Experimentally, unstrained Al2 Se3 (defect wurtzite, P63mc) has a band gap of 3.1 eV (300 K).
Q: What does GGA-PBEsol give for rhombohedral Al2 Se3 (R3, no. 146) (+2.25% (0001) biaxial strain)?
A: The calculated energy band gap is 0.85 eV.

Q: What does DFT-LDA give for trigonal C2 Ge2 Si3 Zr1 (P3m1, no. 156) (remark: doubtful: it includes the strain energy of another functional's geometry)?
A: The E_f is 0.13 eV per atom.